DFT results

Calculations on the reaction O-H* + RuO4 → O-RuO3(OH)* at a full inhibitor layer of 2,2,6,6-tetramethyl-3,5-heptanedione (enol) (bound by Hthd + OH* → C11H19O2* + H2O; 1.4 per nm²) on amorphous SiO2 with 4.1 OH per nm² (1.45 nm² cell) with r²SCAN+rVV10 (remark: one patch of a glass that a learned potential made; the reference layer relaxed to a lower form; the slab has a lower form) yield a reacting H-O distance at the transition state (shorter of two) of 1.10 Å, a reacting H-O distance at the transition state (longer of two) of 1.37 Å and a reacting Ru-O distance at the transition state of 2.24 Å.